DFT-PBE gives K2MgHfO4 in C2/m (ε_[001] = +1%, uniaxial) (remark: doubtful) a directionally averaged hole effective mass (harmonic mean) of 2.086 m0.

DFT-PBE gives Na2TaNbO6 in P4/m (+3% biaxial strain in the (001) plane, other dimensions held) (remark: doubtful) a directionally averaged hole effective mass (harmonic mean) of 1.688 m0.

r2SCAN+rVV10 gives ZrSSe in C2/m (on the lattice of SnSSe) a directionally averaged hole effective mass (harmonic mean) of 0.372 m0.

PW91 gives Ti3SnO8 in R-3 a directionally averaged hole effective mass (harmonic mean) of 0.769 m0.

DFT (LDA) gives HfPtS4 in P2/m (ε_[001] = -1.6%, uniaxial) a directionally averaged hole effective mass (harmonic mean) of 0.515 m0.

DFT-r2SCAN predicts that RbKCuBr4 in I-4m2 (remark: doubtful) has a directionally averaged hole effective mass (harmonic mean) of 1.568 m0.

DFT-PBEsol gives HgMg3S2Se2 in P3m1 a directionally averaged hole effective mass (harmonic mean) of 0.377 m0, a shear modulus (VRH average) of 15.66 GPa, an E_Hill of 42.78 GPa, a second-order elastic constant C11 of 76.17 GPa and a second-order elastic constant C12 of 46.25 GPa.

GLLB-SC predicts that Ga6AlInP8 in Pm has a directionally averaged hole effective mass (harmonic mean) of 0.256 m0.

DFT (LDA) gives ordered In0.5Al0.5Sb in P3m1 (-1% biaxial strain parallel to (0001)) a directionally averaged hole effective mass (harmonic mean) of 0.077 m0.

rev-vdW-DF2 gives AlIn2N3 in Cmcm (remark: doubtful) a directionally averaged hole effective mass (harmonic mean) of 0.197 m0.

DFT-PBEsol predicts that Sc2InAl2N5 in Immm (ε_[100] = -3%, uniaxial) has a directionally averaged hole effective mass (harmonic mean) of 0.508 m0, an energy relative to the unstrained structure of 13.06 meV atom⁻¹ and a uniaxial stress (+ tensile, − compressive) of -13.43 GPa.

DFT-PBE predicts that Ga4Al2P5As in Cm has a directionally averaged hole effective mass (harmonic mean) of 0.292 m0.

DFT (LDA) gives a sheet of MoS2 (+1.5% biaxial strain in its plane) a directionally averaged hole effective mass (harmonic mean) of 3.119 m0, an energy relative to the unstrained structure of 6.306 meV atom⁻¹ and a mean in-plane 2D stress (positive = tensile) of 2.557 N/m.

DFT-PBEsol predicts that LuH3O3 in P63 (+1.5% biaxial strain parallel to (11-20)) has a directionally averaged hole effective mass (harmonic mean) of 1.059 m0, an energy relative to the unstrained structure of 1.533 meV atom⁻¹ and an average in-plane normal stress (+ tensile, − compressive) of 2.449 GPa.

DFT-PBEsol gives TiSi5N8 in F-43m a directionally averaged hole effective mass (harmonic mean) of 0.828 m0, a shear modulus (VRH average) of 179.0 GPa, an E_Hill of 444.3 GPa, a second-order elastic constant C11 of 450.1 GPa and a second-order elastic constant C12 of 204.2 GPa.

DFT (LDA) gives zinc-blende GaN in F-43m a directionally averaged hole effective mass (harmonic mean) of 0.337 m0. Experiment gives GaN (zincblende, wurtzite) a hole mass of 0.6 m_e (300 K).

PBE+D3(BJ) gives InGa7Se7S in P3m1 ([1-100]–[0001] shear strain: +2.25%) a directionally averaged hole effective mass (harmonic mean) of 0.235 m0, an energy relative to the unstrained structure of 0.350 meV atom⁻¹ and a shear stress of 0.205 GPa.

GLLB-SC gives ScTaO4 in I-4m2 (ε_[100] = +3%, uniaxial) a directionally averaged hole effective mass (harmonic mean) of 2.251 m0.

DFT-PBE gives ZrSi2O6 in C222 (using the GeSi2O6 cell parameters) a directionally averaged hole effective mass (harmonic mean) of 2.422 m0.

DFT-r2SCAN predicts that NaBr in Cmcm has a directionally averaged hole effective mass (harmonic mean) of 1.400 m0.

DFT-PBEsol gives Hf3Si3N8 in Imm2 (at 4 GPa) a directionally averaged hole effective mass (harmonic mean) of 1.959 m0.

DFT-r2SCAN predicts that SnCdSe2 in R3m has a directionally averaged hole effective mass (harmonic mean) of 0.704 m0.

DFT-PBEsol gives MgCdZn2O4 in Ima2 a directionally averaged hole effective mass (harmonic mean) of 0.553 m0 and an energy relative to the Pm ordering of -0.325 meV atom⁻¹.

PBE+D3(BJ) gives 3R-InSe (-0.5% biaxial strain parallel to (0001)) a directionally averaged hole effective mass (harmonic mean) of 0.122 m0, an energy relative to the unstrained structure of 0.338 meV atom⁻¹ and an average in-plane normal stress (+ tensile, − compressive) of -0.371 GPa. In experiments on unstrained InSe (γ, R3m), the hole mass is 0.73 m_e (in the basal plane, photoluminescence).

DFT-PBEsol gives Rb2N2O3S3 in Pm (remark: doubtful) a directionally averaged hole effective mass (harmonic mean) of 4.648 m0.

DFT-PBE predicts that Ga5AlAs6 in P3m1 has a directionally averaged hole effective mass (harmonic mean) of 0.059 m0.

optB88-vdW gives SrH4O3 in Pmc21 (+0.8% biaxial strain in the (100) plane) (remark: doubtful) a directionally averaged hole effective mass (harmonic mean) of 3.073 m0.

DFT-PBEsol gives Zn4TeSe2S in P-42m a directionally averaged hole effective mass (harmonic mean) of 0.229 m0, a shear modulus (VRH average) of 28.42 GPa, an E_Hill of 74.21 GPa, a second-order elastic constant C11 of 87.59 GPa and a second-order elastic constant C12 of 51.53 GPa.

DFT-r2SCAN predicts that PbZrO2Se in P4/mmm has a directionally averaged hole effective mass (harmonic mean) of 0.184 m0.

vdW-DF gives ScAlO3 in R32 (ε_[0001] = -1%, uniaxial) (remark: doubtful) a directionally averaged hole effective mass (harmonic mean) of 1.264 m0.

DFT-r2SCAN predicts that hexagonal WO3 in P6/mmm (at 3 GPa) has a directionally averaged hole effective mass (harmonic mean) of 1.854 m0.

r2SCAN+D3(BJ) predicts that SnBr4 in P21/c (at 4 GPa) has a directionally averaged hole effective mass (harmonic mean) of 0.789 m0.